Simulation summary

Ca1 Ge1 Sr1 [Pnma], temperature: 300, doping: 20 by r²SCAN's bands with HSE06's correction to the gap (with spin-orbit coupling) → calculated bandgap including spin-orbit coupling (negative if the bands overlap) 0.85 eV